Computed values

crystal & system & theory & remark & ideal tensile strength σ_max (peak normal stress) [GPa] \\
\hline
defect-free single crystal of face-centered cubic Cu & pulled normal to (335) at 0 K with the lateral lattice held and no shear, in its smallest cell, which allows no slip & DFT (PBEsol) & not checked against measurements & 24.6 \\
interstitial N at the Σ5 (310)[001] symmetric tilt grain boundary in bcc Mo & one N atom per 0.31 nm² of boundary, pulled along its normal at 0 K with the lateral lattice held, 52-site bicrystal 5.2 Å across at its narrowest with boundaries 13 Å apart & RPBE & not checked against measurements; a rearranged structure's, as it gave way in part first, so it may depend much on the loading steps; usually a few % past an instability & 24.2 \\